DFT results

crystal & space group & case & theory & remark & ⁹¹Zr isotropic hyperfine coupling constant [MHz] \\
\hline
m-ZrO2 & - & C_{O}–Ca_{Zr} center, charge -1, spin 1/2, on the O site with 3 Zr at a mean 2.09 Å, about C1 symmetry, nucleus: Zr with 6 O at 2.05 to 2.31 Å and 1 C at 2.25 Å, 2.25 Å from the atom with the most spin & DD-PBE0 on HSE06 geometries & the isotropic part is numerically unsure by about 3 MHz; the isotropic part lacks core polarization & 10.8 \\
ordered Hf0.5Zr0.5O2 & Pc, no. 7 & C_{O}–W_{Hf} center, polar orthorhombic phase, Hf and Zr in alternate (001) planes, charge +1, spin 1/2, on the O site with 2 Hf and 1 Zr at a mean 2.11 Å, about C1 symmetry, nucleus: Zr with 6 O at 2.03 to 2.26 Å and 1 C at 2.36 Å, 2.36 Å from the atom with the most spin & PBEsol on HSE06 geometries & hardly checked against measurements for such a metal; this charge is never the stable one; the isotropic part is numerically unsure by about 3 MHz; the isotropic part lacks core polarization & 2.51 \\